Q: What does PBEsol+DMFT give for WRuIr2 [Ama2]?
A: The long-time d-shell moment in the paramagnet (maximum over sites) is 0.062 μ_B, the highest instantaneous on-site magnetic moment of the d electrons is 1.524 μ_B and the quasiparticle mass enhancement is 1.050.

Q: What does PBEsol+DMFT give for Ti2WSi2 [P4/mbm, tetragonal]?
A: The long-time d-shell moment in the paramagnet (maximum over sites) is 0.078 μ_B, the highest instantaneous on-site magnetic moment of the d electrons is 1.609 μ_B and the quasiparticle mass enhancement is 1.080.

Task: estimate the PBEsol+DMFT result for Nb4CuSn [I422, tetragonal] (constrained to the Nb4CuGa lattice).
Answer: long-time d-shell moment in the paramagnet (maximum over sites) 0.109 μ_B, highest instantaneous on-site magnetic moment of the d electrons 1.756 μ_B and quasiparticle mass enhancement 1.109

Q: What does PBEsol+DMFT give for LiCaRuGa3 [R3m] (-0.75% biaxial strain in the (0001) plane)?
A: The long-time d-shell moment in the paramagnet (maximum over sites) is 0.144 μ_B, the highest instantaneous on-site magnetic moment of the d electrons is 1.455 μ_B and the quasiparticle mass enhancement is 1.100.

Task: estimate the PBEsol+DMFT result for Ni3In2Se2 [R-3m] (-1.5% biaxial strain in the (11-20) plane).
Answer: long-time d-shell moment in the paramagnet (maximum over sites) 0.081 μ_B, highest instantaneous on-site magnetic moment of the d electrons 0.980 μ_B and quasiparticle mass enhancement 1.286

Q: What does PBEsol+DMFT give for La2Mn2O3Te2 [Immm]?
A: The long-time d-shell moment in the paramagnet (maximum over sites) is 4.771 μ_B and the highest instantaneous on-site magnetic moment of the d electrons is 4.795 μ_B.

Task: estimate the PBEsol+DMFT result for AlB2-type MnB2 [P6/mmm, hexagonal] (+1.12% shear deformation between [0001] and [11-20]).
Answer: long-time d-shell moment in the paramagnet (maximum over sites) 1.809 μ_B and highest instantaneous on-site magnetic moment of the d electrons 2.495 μ_B

Q: What does PBEsol+DMFT give for TiMoCN [P31m, trigonal]?
A: The long-time d-shell moment in the paramagnet (maximum over sites) is 0.197 μ_B, the highest instantaneous on-site magnetic moment of the d electrons is 1.752 μ_B and the quasiparticle mass enhancement is 1.124.

Q: What does PBEsol+DMFT give for MoFe4 [I4/m, tetragonal]?
A: The long-time d-shell moment in the paramagnet (maximum over sites) is 1.687 μ_B and the highest instantaneous on-site magnetic moment of the d electrons is 2.304 μ_B.

Task: estimate the PBEsol+DMFT result for RhIn2 [Fm-3m, cubic].
Answer: long-time d-shell moment in the paramagnet (maximum over sites) 0.035 μ_B, highest instantaneous on-site magnetic moment of the d electrons 1.109 μ_B and quasiparticle mass enhancement 1.056

Task: estimate the PBEsol+DMFT result for MoPAs [Cmc2_1, orthorhombic] (ε_biax = -2.25% in the (001) plane).
Answer: long-time d-shell moment in the paramagnet (maximum over sites) 0.000 μ_B, highest instantaneous on-site magnetic moment of the d electrons 1.702 μ_B and quasiparticle mass enhancement 1.084

Q: What does PBEsol+DMFT give for FeCo2Sb [I4/mmm, tetragonal] (ε_biax = -0.5% in the (001) plane)?
A: The long-time d-shell moment in the paramagnet (maximum over sites) is 2.379 μ_B and the highest instantaneous on-site magnetic moment of the d electrons is 2.608 μ_B.

Task: estimate the PBEsol+DMFT result for La2FeZnO6 [R-3, rhombohedral] (at 5 gigapascals).
Answer: long-time d-shell moment in the paramagnet (maximum over sites) 2.017 μ_B and highest instantaneous on-site magnetic moment of the d electrons 2.323 μ_B

Task: estimate the PBEsol+DMFT result for Li5Ni [P-62m, hexagonal] (constrained to the Li5Pd lattice).
Answer: long-time d-shell moment in the paramagnet (maximum over sites) 0.140 μ_B, highest instantaneous on-site magnetic moment of the d electrons 0.910 μ_B and quasiparticle mass enhancement 1.262

Q: What does PBEsol+DMFT give for LuNi4Au [F-43m, cubic] (constrained to the HfNi4Au lattice)?
A: The long-time d-shell moment in the paramagnet (maximum over sites) is 0.163 μ_B, the highest instantaneous on-site magnetic moment of the d electrons is 1.010 μ_B and the quasiparticle mass enhancement is 1.683.

Task: estimate the PBEsol+DMFT result for MoTlOCl4 [C2, monoclinic] (ε_biax = -1.5% in the (100) plane).
Answer: long-time d-shell moment in the paramagnet (maximum over sites) 0.894 μ_B and highest instantaneous on-site magnetic moment of the d electrons 1.714 μ_B

Q: What does PBEsol+DMFT give for Co3Ag2Al [C2/m, monoclinic]?
A: The long-time d-shell moment in the paramagnet (maximum over sites) is 1.081 μ_B, the highest instantaneous on-site magnetic moment of the d electrons is 1.670 μ_B and the quasiparticle mass enhancement is 2.820.

Task: estimate the PBEsol+DMFT result for C40 CrSi2 [P6_222, hexagonal] (ε_biax = -3% in the (0001) plane).
Answer: long-time d-shell moment in the paramagnet (maximum over sites) 0.000 μ_B and highest instantaneous on-site magnetic moment of the d electrons 1.779 μ_B

Task: estimate the PBEsol+DMFT result for NaMoAl2F6 [Fm-3m].
Answer: long-time d-shell moment in the paramagnet (maximum over sites) 2.847 μ_B and highest instantaneous on-site magnetic moment of the d electrons 2.947 μ_B

Q: What does PBEsol+DMFT give for MoSiN2 [P3m1]?
A: The long-time d-shell moment in the paramagnet (maximum over sites) is 0.055 μ_B, the highest instantaneous on-site magnetic moment of the d electrons is 1.764 μ_B and the quasiparticle mass enhancement is 1.142.

Task: estimate the PBEsol+DMFT result for TaNbPt2S6Se2 [Cm, monoclinic].
Answer: long-time d-shell moment in the paramagnet (maximum over sites) 0.190 μ_B, highest instantaneous on-site magnetic moment of the d electrons 1.678 μ_B and quasiparticle mass enhancement 1.052

Task: estimate the PBEsol+DMFT result for VIr7 [Fm-3m].
Answer: long-time d-shell moment in the paramagnet (maximum over sites) 0.239 μ_B, highest instantaneous on-site magnetic moment of the d electrons 1.891 μ_B and quasiparticle mass enhancement 1.062

Task: estimate the PBEsol+DMFT result for TaNbVN3 [Amm2, orthorhombic].
Answer: long-time d-shell moment in the paramagnet (maximum over sites) 0.072 μ_B, highest instantaneous on-site magnetic moment of the d electrons 1.673 μ_B and quasiparticle mass enhancement 1.158

Task: estimate the PBEsol+DMFT result for Ti6N [P-31m].
Answer: long-time d-shell moment in the paramagnet (maximum over sites) 0.135 μ_B, highest instantaneous on-site magnetic moment of the d electrons 1.635 μ_B and quasiparticle mass enhancement 1.241